HfSi(210) surface reaction SiCl₃F* → SiCl₂F* + Cl* (Si-terminated slab, cell edges b < c < a) | optB88-vdW//rev-vdW-DF2 (remark: not checked against measurements) | reaction energy (each species adsorbed separately): -2.16 eV